Calculated properties

formula  symmetry  theory  result
SrAu₄Ge₂  C2/m  r²SCAN  heat of formation -0.4 eV atom⁻¹
Mn₂NiAl  F-43m  r²SCAN  net magnetic moment μ 0.2 μB per atom